Calculated properties

| Compound | Case | Theory | Remark | Bond length averaged over the stretching bonds [Å] |
|---|---|---|---|---|
| α-cristobalite SiO2(101) with 4.9 single silanols per nm² | band of the symmetric Mo-O stretch of OH bonded to Mo (mixed with the motion of the slab's own bonds; one mode per cell) at the reacting site after the step O-MoCl3(OH)* + H2O → O-MoCl2(OH)2* + HCl (earlier: MoCl5 binds at O-H and loses Cl as HCl, then H2O replaces the grafted group's Cl with OH, releasing HCl), 1.6 nm² cell | rev-vdW-DF2 | the product may have lower forms | 1.878 |